First-principles data

crystal	symmetry	case	theory	remark	result
LaYGeO5	Pc, No. 7	-	HSE06@PBE	-	theoretical largest gap near EF 5.557 eV; theoretical HOMO-LUMO gap 5.557 eV
ordered Sn0.25Ge0.75Se0.5Te0.5	Pm, No. 6	-	DFT-PBE	-	K0 33 GPa
diaspore (HAlO2)	Pnma	-	HSE06@PBE	-	theoretical VBM–CBM gap 7.8 eV
bismuth(III) fluoride (BiF3)	Pnma, No. 62	(001) face, 7.6 Å thick film	DFT-PBE	-	⟨dNN⟩ 2.271 Å; extent of the slab's atomic coordinates along the surface normal 7.033 Å; shortest interatomic distance d_min 2.111 Å
ThGeSe	I4/mmm, No. 139	neutral Se vacancy (V_Se), simulation box of 30 atoms	DFT-r2SCAN	doubtful	near-Fermi-level density of states (DOS, window half-width ≈ 0.4 eV) 0.260 states/eV per atom
ordered AlP0.25As0.75	Pmm2, No. 25	neutral P-on-Al antisite defect (P_Al) (next to 4 As), pure-element reservoirs, 32-atom supercell	DFT-r2SCAN	doubtful: it includes the strain energy of another functional's geometry	formation energy E_f 3.2 eV
ordered WGe0.5Si1.5	Cmmm, No. 65	Mo dopant on a W site (Mo_W) (next to 10 Si), site fraction 1/8	DFT-PBE	doubtful: it includes the strain energy of another functional's geometry	substitutional energy -0.5 eV
gallium mononitride (GaN)	-	film, in (001) orientation,, thickness ≈ 8 Å, Ti substituted for the outermost Ga	DFT-PBEsol	-	work function Φ 2.4 eV
ordered Mg0.25Cd0.75Se0.5S0.5	Pm, No. 6	-	MACE-MPA-0+D3(BJ) (machine-learned potential)	-	atomic volume 26 Å³/atom
ordered Al0.5Ga0.5F3	R-3, No. 148	-	DFT-PBEsol	doubtful: it includes the strain energy of another functional's geometry	formation energy per atom -3.1 eV per atom
AuCo2NiSn4	P2/m	-	DFT-PBEsol	-	mean interatomic distance between nickel and its 8 nearest neighbouring atoms 2.560 Å; mean interatomic distance between cobalt and its 8 nearest neighbouring atoms 2.622 Å
SnSiO4	P-421m	neutral O vacancy (4-fold site), 24-atom cell, from the pure elements	MACE-MPA-0 (machine-learned potential)	-	formation energy E_f 4.2 eV
potassium tetrafluoropalladate(II) (K2PdF4)	I4/mmm, No. 139	-	PET-MAD-S 1.6 (machine-learned potential)	-	formation energy per atom -2.3 eV per atom
HfTi2N3	I4/mmm, No. 139	Pb dopant on a Hf site (Pb_Hf), site fraction 1/5	DFT-PBEsol	-	near-Fermi-level density of states (DOS, window half-width ≈ 0.4 eV) 0.389 states/eV per atom
ordered Sn0.25Ge0.125Si0.625	Cmm2, No. 35	neutral Ge-on-Sn antisite defect (Ge_Sn), simulation box of 32 atoms	SCAN	-	theoretical largest gap near EF 0.400 eV; theoretical HOMO-LUMO gap 0.400 eV
ZrGe2SiO8	Pm	-	CHGNet 0.3.0 (machine-learned potential)	-	atomic volume 10 Å³/atom